Simulation summary

[r2SCAN-D4//PBE0-D3(BJ)] gas-phase reaction Ba(dmap)2 + H2O → Ba(OH)(dmap) + Hdmap, dmap: 1-dimethylamino-2-propoxo (remark: not checked against measurements; the saddle lies below the separated products; the reactants first form a complex; the barrier from the reactants' complex may be much higher): activation enthalpy at 298 K (one step, from separated reactants) = -77.2 kJ/mol